DFT results

Calculations on Cu [Fm-3m] with PBE yield a DOS within ~0.4 eV of EF of 0.276 states/eV per atom.

Calculations on ordered Ga0.5Al0.5As0.25P0.75 [Pm] with MACE-MPA-0+D3(BJ) (machine-learned potential) yield a cell volume per atom of 20.8 Å³ per atom.